Simulation summary

* amorphous In-Ga-Zn oxide (In:Ga:Zn = 3:2:1), O atom (bonded to 2 In and 1 Ga; 3.86 Å from the defect) at interstitial H (charge -1; as H on metal; nearest metals Zn at 1.7 Å, In at 2.0 Å, Ga at 3.0 Å, In at 3.3 Å and Zn at 3.4 Å): HSE06 on r2SCAN geometries (remark: such values missed their lab check; a learned potential made the glass; usually not the lowest form at this charge; includes a lasting rearrangement of the glass) ¹⁷O NMR quadrupolar coupling parameter C_Q 4.98 MHz
* amorphous In-Ga-Zn oxide (In:Ga:Zn = 1:3:6), O atom (bonded to 4 Zn; 3.50 Å from the defect) at interstitial H (charge +1; as a hydroxyl; nearest metals Ga at 2.4 Å, Ga at 2.5 Å, Zn at 2.8 Å, In at 3.4 Å and Zn at 3.5 Å): LAK on r2SCAN geometries (remark: such values missed their lab check; a learned potential made the glass) ¹⁷O NMR quadrupolar coupling parameter C_Q 1.21 MHz
* amorphous 1:4:1 indium-gallium-zinc oxide, O atom (bonded to 1 In and 2 Ga at 1.87 to 2.18 Å), defect-free quenched configuration #5: r2SCAN with semicore states (remark: such values missed their lab check; a learned potential made the glass) ¹⁷O NMR quadrupolar coupling parameter C_Q 5.65 MHz
* amorphous Ga-Zn oxide (Ga:Zn = 2:1), O atom (bonded to 2 Ga and 1 Zn; 3.60 Å from the defect) at interstitial H (charge +1; as a hydroxyl; nearest metals Ga at 2.5 Å, Zn at 2.6 Å, Ga at 3.2 Å, Zn at 3.3 Å and Ga at 3.3 Å): r²SCAN (remark: such values missed their lab check; a learned potential made the glass; includes a lasting rearrangement of the glass) ¹⁷O NMR quadrupolar coupling parameter C_Q 5.53 MHz, asymmetry ηQ of the quadrupole coupling tensor 0.12
* amorphous indium-zinc oxide (1:2 In:Zn), O atom (bonded to 3 In and 1 Zn at 1.94 to 2.47 Å), defect-free quenched configuration #7: r2SCAN with semicore states (remark: such values missed their lab check; a learned potential made the glass) ¹⁷O NMR quadrupolar coupling parameter C_Q 2.82 MHz
* amorphous 3:1:2 indium-gallium-zinc oxide, O atom (bonded to 1 In, 1 Ga and 1 Zn; 3.28 Å from the defect) at interstitial H (charge -1; as H on metal; nearest metals Zn at 1.6 Å, Zn at 1.8 Å, Zn at 3.0 Å, Zn at 3.6 Å and Ga at 3.7 Å): LAK on r2SCAN geometries (remark: such values missed their lab check; a learned potential made the glass; usually not the lowest form at this charge; includes a lasting rearrangement of the glass) ¹⁷O NMR quadrupolar coupling parameter C_Q 4.76 MHz
* amorphous InGaZnO4 generated with a cooling rate of 3 K/ps, O atom (bonded to 1 In, 1 Ga and 1 Zn; 3.24 Å from the defect) at an O vacancy holding one H (charge +1; as H on metal; the missing O was bonded to 1 In, 1 Ga and 1 Zn; nearest metals Ga at 1.9 Å, Zn at 1.9 Å, In at 2.2 Å, Ga at 3.5 Å and Ga at 3.5 Å): r²SCAN (remark: such values missed their lab check; a learned potential made the glass) ¹⁷O NMR quadrupolar coupling parameter C_Q 3.64 MHz, asymmetry ηQ of the quadrupole coupling tensor 0.36
* amorphous gallium-zinc oxide (1:2 Ga:Zn), O atom (neighbours Zn at 1.95 Å (which has 4 O), Zn at 1.98 Å (3 O), Ga at 2.00 Å (4 O), Zn at 2.10 Å (4 O); 2.28 Å from the defect) at an O vacancy (charge 0; the missing O was bonded to 2 Ga and 2 Zn; nearest metals Ga at 1.5 Å, Zn at 1.5 Å, Ga at 1.9 Å, Zn at 2.9 Å and Ga at 3.5 Å): HSE06 on r2SCAN geometries (remark: such values missed their lab check; a learned potential made the glass) ¹⁷O NMR quadrupolar coupling parameter C_Q -4.04 MHz, asymmetry ηQ of the quadrupole coupling tensor 0.21